DFT results

Q: What does r2SCAN meta-GGA give for a free-standing 1.81 nm thick (112) film of NbAs (I41md) (16 atomic layers, unlike faces with the top one Nb-terminated) (remark: not checked against measurements; magnetic here, unlike the bulk, perhaps spuriously; the density wasn't fully converged)?
A: The energy per atom relative to the bulk crystal at 0 K is 0.225 eV/atom and the excess energy normalized by the nominal surface area at 0 K is 1.84 J m⁻².

Task: estimate the r²SCAN+rVV10 with HSE06 band edges result for Pb on Ge's site in cristobalite-like GeSe2 (I-42d) (remark: such peaks were too low in GaN).
Answer: emission peak energy for radiative hole capture in charge state -2 1.11 eV